At the G₀W₀@r2SCAN level, Cs2BrClF2 (space group I4mm) shows a calculated difference between the direct and fundamental G0W0 band gaps without excitonic effects of 0.00 eV.